Calculated properties

## S5Sc5Se [C2/m]
r2SCAN+SOC results
remark: doubtful: it includes the strain energy of another functional's geometry
heat of formation: -2.16 eV per atom

## LiTaCoGa [F-43m], (110) surface, 4.1 Å film
DFT (r2SCAN) results
surface energy γ: 2.02 J/m^2